crystal	space group	case	functional	remark	result
Cu6HfWTe4Se4	#216	neutral copper vacancy (V_Cu), Cu-rich	r²SCAN	-	E_f 0.91 eV
HfZr4N6	Cmcm	(130) surface	r²SCAN	-	work function φ 2.35 eV
RhInSn	#216	-	PBEsol	-	E_form -0.36 eV atom⁻¹
ScSbSi2Se6	#146	-	r²SCAN+rVV10	-	E_form -0.79 eV atom⁻¹
LiLaCu2Se3	Pnma	(010) surface	r²SCAN+rVV10	-	E_vac − E_VBM 5.50 eV
ZnSi(BO3)2	#148	-	HSEsol	-	magnetization M 0.00 μ_B/atom
Nb2Se	#12	-	r²SCAN	-	E_form -0.61 eV atom⁻¹
B25C6N25	#8	-	HSE06	-	calculated electronic band gap 2.77 eV
BiSc3S6	#206	-	HSE06	-	calculated electronic band gap 1.88 eV
Ba9H2F16	I4/mmm	-	r²SCAN+rVV10	-	mass density 4.83 g cm⁻³; energy above the lowest-energy combination of other phases 6 meV per atom; cohesive energy 5.24 eV atom⁻¹
Gd3CuO6	#2	neutral oxygen vacancy (V_O)	r²SCAN	-	change in net magnetic moment per vacancy 2 μB
VRuSi	#62	-	r²SCAN	-	mass density 7.30 g cm⁻³; energy above the lowest-energy combination of other phases 83 meV per atom; cohesive energy 5.77 eV atom⁻¹; D(E_F) 0.42 per eV per atom
Tl5Bi3O	I4/mcm	(103) surface	r²SCAN+rVV10	perhaps lowered by a distortion	γ_surf 0.31 J/m2
ordered Ge0.75Si0.25O2	#14	-	DD-r²SCANH with spin-orbit coupling	-	DD-r²SCANH direct–fundamental gap difference E_g,dir − E_g 0.00 eV
Ir2Sn3	#194	-	r²SCAN	-	shear modulus G 53 GPa; Young's modulus (Y) 143 GPa
full-Heusler YPd2Sb	-	-	r²SCAN	-	E_form -0.89 eV atom⁻¹
Ni3CuO	#221	-	r²SCAN	with most of the surface rearranged	Wulff shape elongation 1; flatness of the minimum-surface-energy crystal shape 1; area-weighted mean surface energy from the Wulff construction 1.21 J/m2; formation energy of a 5 nm nanoparticle -0.054 eV atom⁻¹
Tc3GeAs6	R-3m	-	r²SCAN+rVV10	-	mass density 8.21 g cm⁻³; energy above the lowest-energy combination of other phases -41 meV per atom; cohesive energy 4.55 eV atom⁻¹
HfCu6Ga6	#71	-	r²SCAN	-	magnetization M 0.00 μ_B/atom
AlSbO3	#148	-	r²SCAN+rVV10	-	E_form -2.41 eV atom⁻¹
Ir2Au2Be3	I4/mmm	-	r²SCAN	-	E_form -0.44 eV atom⁻¹
Sc5Pt9Si7	P-6	(21-31) surface	r²SCAN	-	E_ad of H using r²SCAN -0.73 eV; energy of adsorption of CO (r²SCAN meta-GGA) -1.66 eV; r2SCAN adsorption energy of H relative to that of CO 0.93 eV
Ta3RhGe2C	F-43m	-	r²SCAN	-	calculated electronic band gap 0.00 eV
Al3Si2AsS2 (01-16) surface	#156	-	r²SCAN	perhaps lowered by a distortion	γ_surf 0.78 J/m2